Compound; Space group; Functional; Result
rhombohedral perovskite CsGeBr3; -; HSE06; calculated least direct gap 1.31 eV
MgSi(PO4)2; C2/m, no. 12; r2SCAN; magnetic moment 0.00 μB/atom